## otherwise clean Si(001)-2×1 with rebonded SB steps, reaction H* + H* → H2(g) (recombinative desorption) at two neighbouring rebonded atoms at a step's foot (Ge-H and Ge-H), 4.73 nm² cell
r²SCAN+rVV10 results
remark: this method missed its lab check on barriers; a structure isn't fully relaxed; the steps were kept buckled, though a level form with spins is lower in some methods
activation barrier: 1.54 eV
reverse barrier (from the adsorbed products): 0.15 eV

## bare Cu(111), reaction [C2F3O2]* + HfCp(NMe2)3 → NMe2* + [C2F3O2]Hf(C5H5)(NMe2)2* (HfCp(NMe2)3 = (cyclopentadienyl)tris(dimethylamido)hafnium) at a full inhibitor layer of CF3COOH (bound by CF3COOH → C2O2F3* + ½ H2; 6.1 per nm²), less one molecule per cell,, 1.48 nm² cell
optB88-vdW//r²SCAN+rVV10 results
remark: not checked against measurements; from a constrained structure, not a true saddle; the adsorbed precursor is ionized, so this holds only at about one per cell
activation barrier (from the adsorbed state): 1.81 eV

## Ge(001)-2x1:Cl, reaction P(SiH3)3(g) + Cl* → P(SiH3)2* + SiH3Cl(g) (exchange with a surface group; the two bonds swap partners) at a surface Ge atom, 2.56 nm² simulation cell
ωB97M-V//r²SCAN+rVV10 results
remark: not checked against measurements
activation barrier (from the adsorbed state): 0.61 eV
transition-state energy (relative to the separated reactants): 0.10 eV
reverse barrier (from the adsorbed products): 0.94 eV
overall barrier (largest rise from any state to a later one, desorption included): 0.61 eV

## amorphous SiO$_2$ with 4.1 OH per 100 Å² of surface, reaction C11H19O2* + H* → Hthd at a full inhibitor layer of 2,2,6,6-tetramethyl-3,5-heptanedione (enol) (bound by Hthd + OH* → C11H19O2* + H2O; 1.4 per nm²), 1.45 nm² periodic slab model
HSE06-D3(BJ)//r²SCAN+rVV10 results
remark: r2SCAN+rVV10 missed its lab check on layers' densities and losses; one patch of a glass that a learned potential made; the reference surface relaxed to a lower form; the slab has a lower form
activation barrier: 2.56 eV
reaction energy (to the adsorbed products): 2.39 eV
reaction energy (to the separated products): 3.58 eV
desorption energy of the gaseous product: 1.19 eV

## amorphous Si$_3$N$_4$, surface groups: 4.3 NH$_2$/nm² + 4.3 NH/nm², reaction [C2H3O2]* + Hf(OtBu)4 → OtBu* + [C2H3O2]Hf(OtBu)3 (Hf(OtBu)4 = tetrakis(tert-butoxo)hafnium) at a full inhibitor layer of acetic acid (bound by AcOH + NH2* → C2H3O2* + NH3; 4.3 per nm²), 1.16 nm² periodic slab model
r²SCAN+rVV10 results
remark: not checked against measurements; a higher saddle may lie on the way; crowded by its periodic images; from a constrained structure, not a true saddle; its edge-sharing tetrahedra may be unusually reactive; one patch of a glass that a learned potential made; the slab has a lower form
activation barrier (from the adsorbed state): 2.71 eV

## chlorinated monoclinic HfO2(-111), with 9.2 Cl per nm², ligand transfer Cl* + Hhfac → hfac* + HCl, which hands hfac to a top Hf atom (originally bonded to 4 O and 3 Cl), 1.31 nm² cell
RPBE//r²SCAN+rVV10 results
remark: r2SCAN+rVV10 missed its lab check on barriers; a lower path may exist; includes the strain of a crowded layer; the saddle may be that of another motion
activation barrier (from the adsorbed state): 1.81 eV
transition-state energy (relative to the separated reactants): 2.12 eV
overall barrier (largest rise from any state to a later one, desorption included): 2.12 eV

## otherwise H-passivated 4H-SiC(11$\bar{2}$0), reaction H(g) + NH2* → NH* + H2(g) (abstraction by a radical) at a surface Si atom, H on an adjacent C, 1.07 nm² surface cell
rev-vdW-DF2//r²SCAN+rVV10 results
remark: r2SCAN+rVV10 missed its lab check on barriers
activation barrier (from the adsorbed state): 0.36 eV
transition-state energy (relative to the separated reactants): 0.24 eV
reverse barrier (from the adsorbed products): 0.26 eV
overall barrier (largest rise from any state to a later one, desorption included): 0.36 eV

## amorphous Al$_2$O$_3$ with 7.2 OH per 100 Å² of surface, reaction SiMe3(NMe2) → SiMe3* + NMe2* (SiMe3(NMe2) = (dimethylamino)trimethylsilane), 1.11 nm² periodic slab model
rev-vdW-DF2//r²SCAN+rVV10 results
remark: r2SCAN+rVV10 missed its lab check on barriers; one patch of a glass that a learned potential made; the slab has a lower form
activation barrier (from the adsorbed state): 1.33 eV
transition-state energy (relative to the separated reactants): 0.29 eV

## Si(111) with a single hydrogen atom chemisorbed on each first-layer silicon atom, etch step (*Si)GeCl3 + HCl(g) → *SiH + GeCl4(g) (HCl breaking the last Ge-Si back bond), lateral cell size: 1.15 nm²
HSE06-D3(BJ)//r²SCAN+rVV10 with a ωB97M-V cluster correction results
remark: r2SCAN+rVV10 missed its lab check on barriers
activation barrier (from the adsorbed state): 2.77 eV
transition-state energy (relative to the separated reactants): 2.53 eV
reverse barrier (from the adsorbed products): 2.61 eV
overall barrier (largest rise from any state to a later one, desorption included): 2.77 eV

## amorphous Ta$_2$O$_5$ with 4.7 OH per 100 Å² of surface, reaction C6H6N* + H2 → aniline + H* at a full inhibitor layer of aniline (bound by aniline + OH* → C6H6N* + H2O; 3.9 per nm²), 1.27 nm² periodic slab model
HSE06-D3(BJ)//r²SCAN+rVV10 results
remark: r2SCAN+rVV10 missed its lab check on layers' densities and losses; one patch of a glass that a learned potential made; the slab has a lower form
activation barrier (from the adsorbed state): 1.30 eV
transition-state energy (relative to the separated reactants): 1.22 eV
reaction energy (from the separated reactants to the adsorbed products): 0.70 eV
reaction energy (from the separated reactants to the separated products): 1.57 eV
desorption energy of the gaseous product: 0.87 eV

## bare Mo(110), reaction C5H13O2Si* → C3H7* + C2H6O2Si* at a full inhibitor layer of trimethoxy(propyl)silane (bound by Si(nPr)(OMe)3 → SiC5H13O2* + CH2O* + ½ H2; 2.0 per nm²), 1.54 nm² cell
optB88-vdW//r²SCAN+rVV10 results
remark: r2SCAN+rVV10 missed its lab check on layers' densities and losses; a higher saddle may lie on the way
activation barrier: 0.97 eV

## bare TiN(100) surface, reaction Hf(NEtMe)4 → Hf(NEtMe)3* + NEtMe* (Hf(NEtMe)4 = tetrakis(ethylmethylamido)hafnium), 1.16 nm² periodic slab model
rev-vdW-DF2//r²SCAN+rVV10 results
remark: r2SCAN+rVV10 missed its lab check on barriers; crowded by its periodic images
activation barrier (from the adsorbed state): 1.38 eV
transition-state energy (relative to the separated reactants): -0.95 eV

## a-SiC:H (42 at.% H, Si$_{40}$C$_{44}$H$_{60}$), reaction Si-C + H2 → Si-H + H-C of one molecule with one Si-C bond, bond with min. E$_{TS}$ among those tested
r²SCAN+rVV10 results
remark: barely checked against measurements; the glass is a bond-switching model; probably about 0.2 eV too low, to judge by coupled cluster on molecules
activation barrier (from the molecule's lowest state beside the bond): 1.16 eV

## clean ruthenium (0001) surface, reaction SiH2* → SiH* + H* (further dissociation; following SiH4 → SiH3* + H* and then SiH3* → SiH2* + H*; the grafted Si is bonded to three Ru of the surface), 1.01 nm² simulation cell
rev-vdW-DF2//r²SCAN+rVV10 results
remark: not checked against measurements; a ligand had already left the adsorbed group, unlike in the equation; the saddle may be that of another motion; the starting fragment isn't quite the equation's
activation barrier: 0.50 eV
reverse barrier: 0.35 eV

## clean AlN(11-20), reaction In(CH3)3(g) → In(CH3)2* + CH3* (dissociative adsorption; In(CH3)2 goes to the N atom and CH3 to the Al atom) at two bonded surface atoms (bare Al and bare N), 1.07 nm² cell
RPBE//r²SCAN+rVV10 results
remark: r2SCAN+rVV10 missed its lab check on barriers; a lower path may exist; the saddle covers only part of the step
activation barrier (from the adsorbed state): 0.26 eV
transition-state energy (relative to the separated reactants): -0.44 eV

## OSG network (SiCOH) of composition Si$_{32}$C$_{16}$O$_{48}$H$_{32}$ whose bridging units are 25% CH$_2$, reaction Si-C + H2O → Si-OH + H-C of one molecule with one Si-C bond, bond with min. E$_{TS}$ among those tested
rev-vdW-DF2 on r²SCAN+rVV10 geometries results
remark: barely checked against measurements; the glass is a bond-switching model; probably about 0.2 eV too low, to judge by coupled cluster on molecules
activation barrier (from the molecule's lowest state beside the bond): 2.03 eV